We ran DFT-PBE on W2ZnCdO8 (P2) and found that its electron effective mass m* is 1.64 m0.